Crystal  Space group  Case  Theory  Remark  Result
Ir  Fm-3m  randomly distributed Ge_Ir substitutional defects, c = 5.8/100 per lattice site, no phonons, direction-averaged  PBEsol + Kubo-Greenwood  -  ρ<sub>res</sub> 25.4 μΩ cm; ρ<sub>res</sub>/c (c = defect concentration) 4.4 μΩ cm per % of sites
Al1 Ni1  Pm-3m  randomly distributed S_Al substitutional defects, Al-site fraction 6%, overall site fraction 2.8/100, no phonons, direction-averaged  LDA + Kubo-Greenwood on PBEsol geometries  -  ρ<sub>res</sub> 22.2 μΩ cm; ρ<sub>res</sub>/c (c = defect concentration) 7.8 μΩ cm per % of sites
Mo  Im-3m  randomly distributed W_Mo substitutional defects, c = 12.0/100 per lattice site, no phonons, direction-averaged  PBEsol + Kubo-Greenwood  the extrapolation to zero broadening is over 20% unsure; spin-orbit coupling, which is left out, would probably raise it  ρ<sub>res</sub> 0.67 μΩ cm; ρ<sub>res</sub>/c (c = defect concentration) 0.056 μΩ cm per % of sites
Si2 Ti1  Cmcm  oxygen atoms inserted at random interstitial positions, 6.1 per 100 lattice sites, begun on the site that a later DFT search found, atoms at rest, averaged over directions  LDA + Kubo-Greenwood on PBEsol geometries  not checked against measurements  ρ<sub>res</sub> 127 μΩ cm; ρ<sub>res</sub>/c (c = defect concentration) 21 μΩ cm per % of sites
Al1 Ni3  Pm-3m  randomly located aluminum vacancy defects (V_Al), defect concentration 5.8 per 100 sites overall, 23% on the Al sublattice, FM starting configuration, frozen lattice, orientationally averaged, 1/ρ = 1/ρ_↑ + 1/ρ_↓  LDA + Kubo-Greenwood on PBEsol geometries  spin mixing could raise it; spin-orbit coupling, which is left out, would probably raise it; any ferromagnetism of this host is weak, and may not be real  ρ<sub>res</sub> 27.7 μΩ cm; ρ<sub>res</sub>/c (c = defect concentration) 4.8 μΩ cm per % of sites
RuAl  Pm-3m  randomly placed Ta atoms on Al sites, 6.1 per 100 lattice sites, or 12% of the Al sites, atoms at rest, averaged over directions  PBEsol + Kubo-Greenwood  -  ρ<sub>res</sub> 24.8 μΩ cm; ρ<sub>res</sub>/c (c = defect concentration) 4.0 μΩ cm per % of sites
Al3Sc  Pm-3m  randomly placed S atoms on Al sites, 2.9 per 100 lattice sites, or 4% of the Al sites, atoms at rest, averaged over directions  PBEsol + Kubo-Greenwood  -  ρ<sub>res</sub> 39.2 μΩ cm; ρ<sub>res</sub>/c (c = defect concentration) 14 μΩ cm per % of sites
N1 Ta2  P-3m1  randomly distributed Cu_Ta substitutional defects, Ta-site fraction 18%, overall site fraction 12.1/100, no phonons, direction-averaged  LDA + Kubo-Greenwood on PBEsol geometries  -  ρ<sub>res</sub> 194 μΩ cm; ρ<sub>res</sub>/c (c = defect concentration) 16 μΩ cm per % of sites
Al1 Ir1  Pm-3m  randomly distributed Ti_Al substitutional defects, Al-site fraction 12%, overall site fraction 6.1/100, no phonons, direction-averaged  r2SCAN + Kubo-Greenwood on PBEsol geometries  over 15% unsure, as the sampled cells differ; spin-orbit coupling, which is left out, would probably raise it; a cell changed shape, which a film might not allow  ρ<sub>res</sub> 76.4 μΩ cm; ρ<sub>res</sub>/c (c = defect concentration) 12 μΩ cm per % of sites
NiSi  Pnma  randomly placed Ru atoms on Ni sites, 3.1 per 100 lattice sites, or 6% of the Ni sites, atoms at rest, averaged over directions  LDA + Kubo-Greenwood on PBEsol geometries  -  ρ<sub>res</sub> 30.5 μΩ cm; ρ<sub>res</sub>/c (c = defect concentration) 9.8 μΩ cm per % of sites
Rh  Fm-3m  randomly placed Zr atoms on Rh sites, 12.0 per 100 lattice sites, atoms at rest, averaged over directions  r2SCAN + Kubo-Greenwood on PBEsol geometries  -  ρ<sub>res</sub> 39.4 μΩ cm; ρ<sub>res</sub>/c (c = defect concentration) 3.3 μΩ cm per % of sites
Ta  Im-3m  randomly distributed Sn_Ta substitutional defects, c = 12.0/100 per lattice site, no phonons, direction-averaged  r2SCAN + Kubo-Greenwood on PBEsol geometries  -  ρ<sub>res</sub> 83.0 μΩ cm; ρ<sub>res</sub>/c (c = defect concentration) 6.9 μΩ cm per % of sites
Al2 Cu1  I4/mcm  randomly distributed Ta_Al substitutional defects, Al-site fraction 4%, overall site fraction 2.9/100, no phonons, direction-averaged  PBEsol + Kubo-Greenwood  -  ρ<sub>res</sub> 39.3 μΩ cm; ρ<sub>res</sub>/c (c = defect concentration) 14 μΩ cm per % of sites
Si1 Zr2  I4/mcm  randomly distributed Zr_Si substitutional defects, Si-site fraction 19%, overall site fraction 6.2/100, no phonons, direction-averaged  r2SCAN + Kubo-Greenwood on PBEsol geometries  -  ρ<sub>res</sub> 184 μΩ cm; ρ<sub>res</sub>/c (c = defect concentration) 30 μΩ cm per % of sites
amorphous-phase Ru<sub>30</sub>Ta<sub>45</sub>C<sub>25</sub>  -  prepared by melt quenching, static atoms  r2SCAN + Kubo-Greenwood on PBEsol geometries  this method missed its lab check on glasses; a learned potential made the glass  residual dc resistivity 188 μΩ cm
Al  Fm-3m  randomly placed Cu atoms on Al sites, 25.0 per 100 lattice sites, atoms at rest, averaged over directions  PBEsol + Kubo-Greenwood  -  ρ<sub>res</sub> 14.1 μΩ cm; ρ<sub>res</sub>/c (c = defect concentration) 0.56 μΩ cm per % of sites